CdGa4Bi4S (R3m) by r²SCAN+rVV10 => absorption cross section per unit volume of a small sphere in water from 400 to 700 nm 11 μm²/μm³, absorption cross section per unit volume of a small sphere in water from 700 to 1350 nm 3.2 μm²/μm³
Hf6MnIr5 (Immm) by r2SCAN => absorption cross section per unit volume of a small sphere in water from 400 to 700 nm 14 μm²/μm³, absorption cross section per unit volume of a small sphere in water from 700 to 1350 nm 5.9 μm²/μm³
Sr3Ga3Ge2 (Cmcm) by r2SCAN => absorption cross section per unit volume of a small sphere in water from 400 to 700 nm 15 μm²/μm³, absorption cross section per unit volume of a small sphere in water from 700 to 1350 nm 5.4 μm²/μm³
Pd4CuAl (C2/m) by r2SCAN => absorption cross section per unit volume of a small sphere in water from 400 to 700 nm 21 μm²/μm³, absorption cross section per unit volume of a small sphere in water from 700 to 1350 nm 5.0 μm²/μm³
Pd3Cu2In (Cmmm) by r2SCAN => absorption cross section per unit volume of a small sphere in water from 400 to 700 nm 21 μm²/μm³, absorption cross section per unit volume of a small sphere in water from 700 to 1350 nm 5.4 μm²/μm³
LaZn11Ga (C2/m) by r2SCAN => absorption cross section per unit volume of a small sphere in water from 400 to 700 nm 8.2 μm²/μm³, absorption cross section per unit volume of a small sphere in water from 700 to 1350 nm 2.6 μm²/μm³
YPd4Si (Cmmm) by r2SCAN => absorption cross section per unit volume of a small sphere in water from 400 to 700 nm 22 μm²/μm³, absorption cross section per unit volume of a small sphere in water from 700 to 1350 nm 4.4 μm²/μm³
Sc4TaIr5 (P4/mmm) by r2SCAN => absorption cross section per unit volume of a small sphere in water from 400 to 700 nm 19 μm²/μm³, absorption cross section per unit volume of a small sphere in water from 700 to 1350 nm 4.5 μm²/μm³
Mg5CuZn (P4/mmm) by r2SCAN => absorption cross section per unit volume of a small sphere in water from 400 to 700 nm 8.9 μm²/μm³, absorption cross section per unit volume of a small sphere in water from 700 to 1350 nm 3.5 μm²/μm³
Pt2Sb (C2/m) by r2SCAN => absorption cross section per unit volume of a small sphere in water from 400 to 700 nm 15 μm²/μm³, absorption cross section per unit volume of a small sphere in water from 700 to 1350 nm 4.0 μm²/μm³
Sr2CaMg5 (I4/mmm) by r2SCAN => absorption cross section per unit volume of a small sphere in water from 400 to 700 nm 28 μm²/μm³, absorption cross section per unit volume of a small sphere in water from 700 to 1350 nm 5.4 μm²/μm³
La2Cu2Zn (Cmmm) by r2SCAN => absorption cross section per unit volume of a small sphere in water from 400 to 700 nm 24 μm²/μm³, absorption cross section per unit volume of a small sphere in water from 700 to 1350 nm 4.6 μm²/μm³
Mg3Au4Al2 (C2/m) by r2SCAN => absorption cross section per unit volume of a small sphere in water from 400 to 700 nm 15 μm²/μm³, absorption cross section per unit volume of a small sphere in water from 700 to 1350 nm 2.7 μm²/μm³
NiPd2Al3 (P4/mmm) by r2SCAN => absorption cross section per unit volume of a small sphere in water from 400 to 700 nm 28 μm²/μm³, absorption cross section per unit volume of a small sphere in water from 700 to 1350 nm 3.6 μm²/μm³
CaPd3Ge (P4mm) by r2SCAN => absorption cross section per unit volume of a small sphere in water from 400 to 700 nm 20 μm²/μm³, absorption cross section per unit volume of a small sphere in water from 700 to 1350 nm 5.0 μm²/μm³
Zr4WZn3 (P4/mmm) by r2SCAN => absorption cross section per unit volume of a small sphere in water from 400 to 700 nm 12 μm²/μm³, absorption cross section per unit volume of a small sphere in water from 700 to 1350 nm 5.5 μm²/μm³